## tetragonal MgZrO₃ (P4mm, no. 99)
PBE+D3(BJ) results
mean electron mass: 0.47 m_e

## tetragonal ordered Hf₀.₅Zr₀.₅O₂ (I4₁/a, no. 88)
TPSS results
mean electron mass: 0.85 m_e

## CrB-type SrSi, (100) plane strained biaxially by +2.4%
r2SCAN meta-GGA results
density of states within about 0.2 eV of the Fermi level: 0.310 states/eV per atom

## trigonal AgCuSn₂ (P3m1, no. 156)
MACE-MPA-0 (machine-learned potential) results
elastic constant C11: 56.82 GPa
elastic constant C12: 51.23 GPa
elastic constant C13: 50.45 GPa
elastic constant C33: 63.98 GPa
elastic constant C44: -5.33 GPa

## orthorhombic Pb₂MgSSe₂ (Immm, no. 71), (010) plane strained biaxially by +1%
DFT (PBEsol) results
lattice constant a: 4.096 Å
lattice constant b: 5.953 Å
lattice constant c: 12.56 Å
density: 6.819 g/cm³
mean distance to the nearest neighbour: 2.816 Å
shortest distance from Se to its first shell of neighbours: 2.750 Å

## trigonal CuGaSeTe (P3̄m1, no. 164)
PBE+D3(BJ) results
volume: 25 Å³/atom

## hexagonal CoNi₄Pd₅ (P6̄m2, no. 187), lattice fixed to that of CoNi₄Cu₅
r2SCAN meta-GGA results
density of states within about 0.2 eV of the Fermi level: 1.085 states/eV per atom
spin polarisation near the Fermi level: -70.95 %
largest spin moment on one atom: 1.968 μB

## orthorhombic IrNiCu (Fmm2, no. 42)
DFT (PBE) results
density of states within about 0.2 eV of the Fermi level: 1.304 states/eV per atom
mean Fermi velocity: 2.797 10⁵ m/s
spin polarisation near the Fermi level: -24.03 %
largest spin moment on one atom: 0.557 μB

## monoclinic LaLuO₃ (P2₁/m, no. 11), (100) plane strained biaxially by -1.2%
PET-OMat-S+D3(BJ) (machine-learned potential) results
volume: 14 Å³/atom

## hexagonal MoReS₄ (P6̄m2, no. 187)
DFT (PBEsol) results
density of states within about 0.2 eV of the Fermi level: 0.609 states/eV per atom
largest spin moment on one atom: 0.005 μB

## SiC (P-6m2)
DFT (PBE) results
density of states within about 0.2 eV of the Fermi level: 0.287 states/eV per atom
mean Fermi velocity: 10.90 10⁵ m/s
energy relative to the P3m1 structure: 1306 meV/atom

## In3Ga3S2Se4 (Cm)
SevenNet-0+D3(BJ) (machine-learned potential) results
volume: 26 Å³/atom